Simulation summary

We ran DFT-r2SCAN on the (100) surface of magnesium zinc sulfide (MgZn$_4$S$_5$) [Imm2] (7.6 Å thin film) and found that its specific surface energy is 0.56 J/m2.

When magnesium ruthenium nitride (MgRuN$_2$) [R3m] is calculated with r2SCAN+rVV10, the mean Fermi velocity ⟨v$_F$⟩ is 1.921 10⁵ m/s.

When calcium zirconium titanium oxide (Ca$_2$ZrTiO$_6$) [I4/m] is calculated with rigid-ion Morse (force field), the atomic volume is 12.3 Å3/atom.

We ran SevenNet-0+D3(BJ) (machine-learned potential) on Hf$_2$Ti$_2$N$_4$Br$_3$Cl [Pm] and found that its atomic volume is 18.9 Å3/atom.

We ran DFT-PBEsol on a slab cut parallel to the (110) plane of SiO$_2$ (≈9 Å thick, O → Se substitution at the outermost O sites) and found that its average nearest-neighbor distance is 1.832 Å, its thickness t measured between outermost atomic centres is 10.02 Å and its nearest-neighbour distance from a substitution site to the rest of the slab is 2.366 Å.

We ran DFT-PBE on Se$_{Sb}$ in InGaSbAs [P3m1] (doped with 11.1% selenium) and found that its DOS near E$_F$ (about ±0.4 eV) is 0.129 states/eV per atom.

We ran DFT-PBEsol on a sheet of Si6As5P and found that its average nearest-neighbor distance is 2.341 Å, its thickness t measured between outermost atomic centres is 4.887 Å, its average distance d$_{avg}$ from P to the 3 nearest atoms is 2.294 Å and its average distance d$_{avg}$ from As to the 3 nearest atoms is 2.386 Å.

We ran DFT-PBEsol on Hg$_5$STe$_4$ [Imm2] and found that its atomic volume is 32.6 Å3/atom.

We ran DFT-PBEsol on the (100) surface of alpha-cristobalite-like CO2 [P41212] (4.0 Å film) and found that its ionization potential (IP) is 8.09 eV.

We ran DFT-PBE on an atomically thin sheet of tungsten molybdenum sulfide (WMoS$_4$) [Cm] (N = 2 layers) (remark: doubtful) and found that its E$_{vac}$ − E$_{CBM}$ is 4.12 eV.

When the (100) surface of W-Mo compound WMo [Cmmm] (4.7 Å thin film) is calculated with DFT-PBEsol, the average nearest-neighbor distance is 2.644 Å, the z$_{max}$ − z$_{min}$ of the slab's atomic positions is 2.968 Å and the shortest interatomic distance is 2.630 Å.

We ran DFT-PBEsol on neutral Va$_{Rh}$ in Li-Rh-Al compound LiRhAl$_2$ [Fm$\bar{3}$m] (pure-element reservoirs, 32-atom supercell) and found that its E$_{form}$ is 3.18 eV.